DFT results

## BaMoRuAs2 (I-4m2)
SCAN results
remark: doubtful: it includes the strain energy of another functional's geometry
enthalpy of formation: -0.59 eV/atom

## tetragonal BiTl₃Te₄ (I4/mmm)
PBEsol+D3(BJ) results
calculated band gap: 0.00 eV

## tetragonal Zn₄BeSe₅ (I4̄)
optB88-vdW results
remark: doubtful: it includes the strain energy of another functional's geometry
enthalpy of formation: -0.74 eV/atom

## cubic WO₃ (Pm3̄m), (111) plane strained biaxially by +3.6%, remaining dimensions unchanged
HSE06 results
calculated smallest valence-to-conduction band gap at the same k-point: 2.529 eV
strain-induced change in total energy: 59.76 meV atom⁻¹
average in-plane normal stress (+ tensile, − compressive): 18.25 GPa
experimental value: unstrained WO3 (P21/c): smallest direct gap 3.5 eV (direct optical gap, photoelectrochemical)

## In3AlAsSb3 (Cm)
PET-OMAD-S+D3(BJ) (machine-learned potential) results
transverse sound velocity v_t of the polycrystalline aggregate: 1.964 km/s
Debye characteristic temperature from elastic data: 209.7 K

## monoclinic CuK₂F₂Br₂ (C2/m)
PBEsol+U results
remark: doubtful
electron effective mass m*: 3.18 m0

## monoclinic ordered Mg₀.₅Zn₀.₅Se₀.₅Te₀.₅ (Cc)
r2SCAN results
incompressibility: 49 GPa

## monoclinic La₃NOSeS (Cm)
r2SCAN results
highest Γ-point phonon frequency of the simulation cell: 531.8 cm⁻¹
excess enthalpy over a mechanical mixture of C2/m La₃NOS₂ and C2/m La₃NOSe₂: 4.788 meV atom⁻¹

## In4AlGaN4Sb2 (P1)
r2SCAN+SOC results
calculated band gap: 0.00 eV

## double perovskite TaAlSr₂O₆, +2.4% strain along [001], no Poisson relaxation
HSE06 results
calculated smallest valence-to-conduction band gap at the same k-point: 5.162 eV
strain-induced change in total energy: 6.123 meV atom⁻¹
σ_uniaxial (tensile > 0): 6.607 GPa

## tetragonal SbTaO₄ (I4₁/a)
HSE06 results
enthalpy of formation: -2.05 eV/atom

## hexagonal BiLiSr (P6̄m2)
GW (G₀W₀@r2SCAN) results
calculated smallest valence-to-conduction band gap at the same k-point: 1.230 eV

## monoclinic ordered Sc₀.₅Al₀.₅BN₂ (Pm)
r2SCAN results
density ρ: 3.507 g cm⁻³
average nearest-neighbor distance: 1.680 Å
unit-cell edge length a: 4.557 Å
b: 2.923 Å
length of lattice vector c: 5.318 Å
angle β between the conventional lattice vectors a and c: 90.52 degrees

## epsilon-Ti2N (P42/mnm), +1.5% uniaxial strain along [110], other dimensions held
SCAN results
calculated band gap: 0.00 eV

## LiZrPtGa (F-43m), +3% biaxial strain in the (001) plane
optB88-vdW results
mean atomic volume: 16.3 Å³/atom

## VGaO3 (R-3), on the lattice of VAlO3
CHGNet 0.3.0 (machine-learned potential) results
softest optical mode frequency at q = 0 (negative if unstable): 153.1 cm⁻¹